{"formula": "full-Heusler NbFe2Al", "sg": "Fm-3m", "xc": "DFT (r2SCAN)", "bulk modulus [GPa]": 228}